Task: estimate the HISS result for interstitial O near the interface of SiO2 on the polar faces of Al0.25Ga0.75N (5.7 Å into the amorphous SiO2 from interface 2, the N face, (000-1), of Al0.25Ga0.75N against SiO2, bonded to 1 O + 1 Si at charge +1, bonded to 1 Ga + 1 Si at charge -2) (remark: one site in one model; the same calculation in HSE06 missed its lab check).
Answer: transition level above valence band of Al0.25Ga0.75N (+1/0) 0.75 eV

Q: What does DFT (r2SCAN) give for O on N's site with added H near the interface of Si3N4 on the polar faces of Al0.25Ga0.75N (in Al0.25Ga0.75N, 4.1 Å from the metal-polar Al0.25Ga0.75N(0001)/Si3N4 interface (no. 1)) (remark: one site in one model; a metastable level in HSE06; the passivant doesn't stay bonded at the defect; its depth differs with its charge; the same calculation in HSE06 missed its lab check)?
A: The transition level above valence band of Al0.25Ga0.75N (+2/+1) is 2.36 eV.

Q: What does DFT (r2SCAN) give for a V_O–2H complex near the Al2O3/Al0.25Ga0.75N(0001) interface (Al2O3/Al0.25Ga0.75N interface #1 (Ga-polar, (0001)), 0.8 Å on the amorphous Al2O3 side) (remark: one site in one model; the passivant doesn't stay bonded at the defect; includes a wider rearrangement of the stack; its depth differs with its charge; the same calculation in HSE06 missed its lab check)?
A: The transition level above valence band of Al0.25Ga0.75N (+4/+2) is 1.10 eV.